{"formula": "bare Ru(0001)", "case": "reaction Ru(tmm)(CO)3 → C7H5O3Ru* + H* (by C-H scission; Ru(tmm)(CO)3 = tricarbonyl(trimethylenemethane)ruthenium) at a full inhibitor layer of (dimethylamino)dimethyl(octyl)silane (bound by SiMe2(nOct)(NMe2) → SiC12H28N* + ½ H2; 1.9 per nm²), 1.57 nm² cell", "xc": "optB88-vdW//r2SCAN+rVV10", "remark": "not checked against measurements; no path to this product was searched", "reaction energy (from the separated reactants to the adsorbed products) [eV]": -0.71}
{"formula": "TiN (100), bare", "case": "reaction TiCl4 → TiCl3* + Cl* at a full inhibitor layer of acetylacetone (enol) (bound by Hacac → C5H7O2* + ½ H2; 3.4 per nm²), less one molecule per cell,, 1.78 nm² surface unit cell, gas-phase pressure of 10 Pa", "xc": "transition-state theory on rev-vdW-DF2//r2SCAN+rVV10", "remark": "not checked against measurements; from a constrained structure, not a true saddle; the rate leaves out the wait in a deeper state, so may be far too fast; the top may be a constrained point on the way into the layer; with estimated vibrations", "log10 of the reverse rate constant in s⁻¹ (250 °C)": -10.0, "log10 of the reaction probability per collision (250 °C)": -1.0}
{"formula": "chlorinated monoclinic HfO2(-111) slab with a terminal Cl density of 2.3 nm⁻² and a bridging Cl density of 6.9 nm⁻²", "case": "reaction Mo(CO)6 → Mo(CO)5* + CO, slab cell with a surface area of 1.31 nm²", "xc": "HSE06-D3(BJ)//r2SCAN+rVV10", "remark": "not checked against measurements; includes the strain of a crowded layer", "reaction energy (from the separated reactants to the adsorbed products) [eV]": 0.30, "reaction energy (from the separated reactants to the separated products) [eV]": 0.51, "desorption energy of the gaseous product [eV]": 0.21}
{"formula": "clean Cu(100)", "case": "tetrakis(dimethylamido)hafnium adsorbed on a full inhibitor layer of aniline (bound by aniline → C6H6N* + ½ H2; 3.9 per nm²), less one molecule per cell,, slab cell with a surface area of 1.01 nm²", "xc": "optB88-vdW//r2SCAN+rVV10", "remark": "not checked against measurements", "molecular adsorption energy (negative if bound) [eV]": -1.33}
{"formula": "clean W(110)", "case": "reaction Mo(cht)(CO)3 → C10H7MoO3* + H* (by C-H scission; Mo(cht)(CO)3 = tricarbonyl(cycloheptatriene)molybdenum) at a full inhibitor layer of pyridine (bound by pyridine → C5H4N* + ½ H2; 4.7 per nm²), 1.48 nm² surface unit cell, gas-phase pressure of 10 Pa", "xc": "transition-state theory on rev-vdW-DF2//r2SCAN+rVV10", "remark": "not checked against measurements; the inhibitors move aside, over an unknown barrier; the reference layer relaxed to a lower form; with estimated vibrations", "log10 of the rate constant of the reaction from the adsorbed state in s⁻¹ (250 °C)": -16.8}
{"formula": "(101) face of α-cristobalite (SiO2) bearing 4.9 silicon–hydrogen bonds per square nanometer", "case": "(1-ethyl-1,4-cyclohexadiene)(ethylbenzene)ruthenium adsorbed, slab cell with a surface area of 1.63 nm²", "xc": "ωB97M-V//r2SCAN+rVV10", "remark": "not checked against measurements", "molecular adsorption energy (negative if bound) [eV]": -0.75}